A Ga atom (bonded to 6 O; to 5 O without the defect; 3.95 Å from the defect) at an O vacancy holding one H (charge -1; as H on metal; the missing O was bonded to 3 In and 1 Ga; nearest metals Ga at 1.3 Å, In at 1.7 Å, In at 2.6 Å, In at 2.6 Å and In at 3.7 Å) in amorphous indium gallium oxide with an atomic In:Ga ratio of 3:1 was studied in LAK on r²SCAN geometries (remark: such values missed their lab check; a learned potential made the glass; metals trap two of the electrons, and in HSE06 such forms are almost never as stable as charge +1), where its C_Q(⁷¹Ga) equals -4.6 MHz.
gaseous SnH3Et (name: ethyltrihydridotin) was studied in binary-encounter-Bethe (BEB) theory on Hartree-Fock orbitals with an ωB97M-V threshold (remark: not checked against measurements), where its total electron-impact ionization cross section at the peak equals 10.7 Å² and its incident electron energy at maximum ionization cross section equals 65 eV.
a single Ir adatom at an A-type step on Ir(111) with Al in every other edge site was studied in transition-state theory on RPBE with r²SCAN+rVV10's prefactor (remark: the same calculation in r2SCAN+rVV10 missed its lab check on barriers; the adatom is metastable, as it's lower once it enters or rearranges the surface; the added element's arrangement is assumed), where its hop frequency per pathway along the bottom of the step at 25 °C equals 2.4e-09 s⁻¹, its hop frequency per pathway along the bottom of the step at 100 °C equals 4e-05 s⁻¹, its hop frequency per pathway along the bottom of the step at 250 °C equals 2.6 s⁻¹ and its hop frequency per pathway along the bottom of the step at 400 °C equals 1200 s⁻¹.
Within harmonic transition-state theory on optB88-vdW//rev-vdW-DF2, the reaction CH2CH* → CH2* + CH* on Al/Ir-terminated IrAl(110) (remark: the same calculation in rev-vdW-DF2 missed its lab check on barriers) is found to have a decadic logarithm of the forward rate coefficient in s⁻¹ at 200 °C of -1.0, a decadic logarithm of the forward rate coefficient in s⁻¹ at 300 °C of 1.5, a decadic logarithm of the forward rate coefficient in s⁻¹ at 400 °C of 3.2 and a log₁₀(k_−1/s⁻¹), reverse step, per site with θ = 1 for each reacting adsorbate, T = 300 °C of 7.4.
Within HISS, a silicon–vacancy defect pair (Si$_{\mathrm{Ga}}$–V$_{\mathrm{O}}$) in monoclinic IGZO in No. 10 (cation-ordered structure, O site coordinated by 1 Ga + 3 In, average distance 2.15 Å, total magnetic moment 1 μB for q = +2 and 0 μB for q = +1, metastable configuration for q = +1) (remark: one charge is never the lowest (negative U); the pair isn't bound at some charges) is found to have a mass-weighted displacement ΔQ between charge states +2 and +1 of 3.99 amu^½ Å and a largest atomic displacement between the +2 and +1 charge states of 0.22 angstrom.
Within r²SCAN with HSE06 band edges, substitutional tungsten (W$_{\mathrm{Si}}$) in silicon (growth conditions chosen to minimise the dopant's formation energy, chemical potentials of -0.93 eV (W) and 0 eV (Si) referenced to the elements) (remark: a lower state may be missing; not checked against measurements) is found to have an E$_{f}$(q = +1, E$_{F}$ = E$_{VBM}$) of 4.84 eV.
Within ωB97M-V/SMD//B3LYP-D4, the first transition state in the aqueous oxidation of the Si-Si bond of SiF-Si at a corner of a ten-atom cage cut from silicon and capped with H, as on a (111) face (a cluster model of silicon) by HO2⁻ (3 further explicit waters, etchant at 1 mol/L, multistep oxidation; at this point: Si-O forms and H transfer) is found to have a Wiberg bond index (WBI) for the Si-Si bond to the departing group of 0.95, a central Si atomic charge (IAO) of 0.65 e, an IAO-derived partial atomic charge on the Si being displaced of 0.21 e and a Wiberg bond index of the forming Si–O bond of 0.20.
Within ωB97X-D3(BJ), gaseous Ir(acac)(NH2)2(CO) (acac: acetylacetonate) is found to have a net dipole moment of 1.58 D.
O-vacancy defect in a-In-Ga-Zn-O of metal composition In:Ga:Zn = 2:3:1 (atomic) was studied in HSE06 (remark: a learned potential made the glass; not checked against measurements; the RPA puts such levels lower in energy), where its standard deviation among samples of the (+2/0) adiabatic transition level, each charge's most stable site equals 0.09 eV.
wurtzite AlN:Mg,Zr (12.5 cation% Mg, 12.5 cation% Zr, substituted only in every second basal plane) (no external stress, supercell composition Al$_{36}$Mg$_{6}$Zr$_{6}$N$_{48}$, one polar domain) was studied in r2SCAN (remark: not checked against measurements), where its elastic stiffness constant C$_{11}$ equals 325 GPa, its elastic stiffness constant C$_{12}$ equals 132 GPa, its elastic stiffness constant C$_{13}$ equals 114 GPa, its elastic stiffness constant C$_{33}$ equals 287 GPa and its elastic stiffness constant C$_{44}$ equals 96 GPa.
adsorbed CH$_{3}$CH(CH$_{3}$)NCH$_{2}$ on Si-terminated CoSi$_{2}$(111) was studied in r²SCAN+rVV10//rev-vdW-DF2 (remark: the same calculation in rev-vdW-DF2 missed its lab check on binding energies), where its harmonic-oscillator adsorption free energy at 10 Pa, 200 °C equals -0.33 eV, its harmonic-oscillator adsorption free energy at 10 Pa, 300 °C equals -0.04 eV and its harmonic-oscillator adsorption free energy at 10 Pa, 400 °C equals 0.25 eV.
Within ωB97M-V//ωB97X-D3(BJ), the gas-phase dissociation GeMe3Et⁺ → GeMe2Et⁺ + CH3 (remark: not checked against measurements) is found to have a 0 K dissociation energy of 1.09 eV.
Interstitial Ti in ScAl7N8 in Cm (an ordered alloy) was studied in DD-RSH-CAM (remark: a lower state may be missing; a charge may not be stable; this method missed its lab check), where its lowest stable charge state equals -3 e.
A surface Hf atom (bonded to H and 6 O; 1.3 Å below the adsorbate-free surface's top heavy atom) beside reacted SiH3(NiPr2) (split into C6H16NSi (on O) and H (on Hf)) on clean ($\bar{1}$11) face of HfO$_{2}$ in the monoclinic phase (surface coverage 0.76 nm⁻²) was studied in r²SCAN+rVV10 (remark: other products may be lower), where its length of the Hf–H bond equals 1.95 angstrom, its length of the shortest hafnium–oxygen bond equals 2.05 angstrom and its length of the longest hafnium–oxygen bond equals 2.24 angstrom.
Within r²SCAN-D4//ωB97X-D3(BJ), the gas-phase dissociation Rh(C5Me5)(CO) → Rh(CO) + C5Me5 (remark: not checked against measurements; a ground state's spin is unsure) is found to have a 0 K bond dissociation energy of 2.99 eV.
Atomic site-swapping disorder in monoclinic Al$_{8}$Mo$_{3}$ in No. 12 (long-range atomic order 0.75, ordered limit 1, random limit 0) was studied in r²SCAN on PBEsol geometries (remark: a cell changed shape, which a film might not allow), where its N(E$_{F}$) equals 0.33 states/(eV atom) and its energy per atom relative to the perfect crystal equals 0.156 eV atom⁻¹.
Within optB88-vdW//rev-vdW-DF2, hydrogen transfer from adsorbed CH$_{3}$C(CH$_{3}$)NH to the N-terminated ε-TaN(10$\bar{1}$1) surface to form adsorbed CH$_{3}$C(CH$_{3}$)N (remark: the same calculation in rev-vdW-DF2 missed its lab check) is found to have an activation barrier relative to the adsorbed reactant of 1.43 eV and an energy of the activated complex relative to the reactant in the gas phase of -1.58 eV.
The reaction O-H* + Ru(dmbd)(CO)3 → O-Ru(CO)3(dmbd·H)* (Ru(dmbd)(CO)3 = tricarbonyl(2,3-dimethylbutadiene)ruthenium) on amorphous TiO$_{2}$ film surface with an areal OH density of 4.1/nm² (A = 1.46 nm², P = 10 Pa) was studied in transition-state theory on optB88-vdW//r²SCAN+rVV10 (remark: r2SCAN+rVV10 missed its lab check on sticking probabilities; a lower path may exist; one patch of a glass that a learned potential made; the product can fall back, so it assumes a further step that takes 1 s), where its log10(r$_{net}$ / s⁻¹) per site at 150 °C, competing reactions neglected equals -5.9, its log10(r$_{net}$ / s⁻¹) per site at 250 °C, competing reactions neglected equals -7.7, its log10(r$_{net}$ / s⁻¹) per site at 350 °C, competing reactions neglected equals -8.9 and its log10(r$_{net}$ / s⁻¹) per site at 450 °C, competing reactions neglected equals -9.7.
solid C8H24O12Si8 (SMILES C[Si]12O[Si]3(C)O[Si]4(C)O[Si](C)(O1)O[Si]1(C)O[Si](C)(O2)O[Si](C)(O3)O[Si](C)(O4)O1) (molecular crystal, space group R-3, 1 formula unit per primitive cell) was studied in rev-vdW-DF2, where its ⟨Si–O⟩ equals 1.641 angstrom, its ⟨Si–C⟩ equals 1.843 angstrom, its minimum intermolecular Si–H distance equals 3.09 angstrom, its minimum intermolecular Si–C distance equals 3.87 angstrom and its minimum intermolecular O–H distance equals 2.67 angstrom.
The reaction Al(CO)* + CO(g) → Al(CO)2* at the added Al atom (originally bonded to 5 F) on α-AlF$_{3}$(01$\bar{1}$2) with an added AlF$_{3}$ monomer (1.92 nm² surface cell) was studied in rev-vdW-DF2//r²SCAN+rVV10 (remark: not checked against measurements; a state may be metastable), where its reaction energy of the ligand's uptake equals -0.13 eV.
Within transition-state theory on optB88-vdW//r²SCAN+rVV10, the reaction SiMe3(NEt2) → C7H18NSi* + H* (by C-H scission; SiMe3(NEt2) = (diethylamino)trimethylsilane) on Ru(0001) (clean surface) (A = 1.01 nm², P = 10 Pa) (remark: r2SCAN+rVV10 missed its lab check on sticking probabilities; assumes that the H is carried off) is found to have a log10(r$_{net}$ / s⁻¹) per site at 150 °C, competing reactions neglected of 4.1, a log10(r$_{net}$ / s⁻¹) per site at 250 °C, competing reactions neglected of 3.0, a log10(r$_{net}$ / s⁻¹) per site at 350 °C, competing reactions neglected of 2.1 and a log10(r$_{net}$ / s⁻¹) per site at 450 °C, competing reactions neglected of 1.4.
Within LAK, SrCd2Ge2 in I4/mmm (r2SCAN structure) is found to have a G/A (ballistic) across (001) of 0.399 ×10¹⁵ S/m², a G/A (ballistic) across (100) of 0.286 ×10¹⁵ S/m², a G/A (ballistic) across (110) of 0.299 ×10¹⁵ S/m², a G/A (ballistic) across (101) of 0.309 ×10¹⁵ S/m² and a G/A (ballistic) across (111) of 0.309 ×10¹⁵ S/m².
Within harmonic transition-state theory on RPBE//rev-vdW-DF2, cyclo[CH(O)CH$_{2}$CH$_{2}$CHCHCH$_{2}$CH$_{2}$CH]* → cod* + O* on Cu(111) (cod: 1,5-cyclooctadiene) is found to have a decadic logarithm of the forward rate coefficient in s⁻¹ at 200 °C of 1.9, a decadic logarithm of the forward rate coefficient in s⁻¹ at 300 °C of 3.9, a decadic logarithm of the forward rate coefficient in s⁻¹ at 400 °C of 5.3 and a log₁₀(k_−1/s⁻¹), reverse step, per site with θ = 1 for each reacting adsorbate, T = 300 °C of 1.8.
Within rev-vdW-DF2, an ordered monolayer of the silanetriol C11H27NO3Si (O-H* + R-Si(OH)3 → O-Si(OH)2R* + H2O, R = 11-aminoundecyl) on low-cristobalite SiO$_{2}$(101) with single (non-geminal) silanols at an areal density of 4.9 nm⁻² (grafting density 4.9 molecules/nm², 2 per simulation cell) (remark: not checked against measurements; the silanes aren't cross-linked) is found to have an energy change per molecule on reaction of the gas with the uncoated surface (negative if energy is released) of -1.56 eV and a grafting energy per unit area from the vapour onto the ungrafted surface (negative = favourable) of -7.7 eV/nm².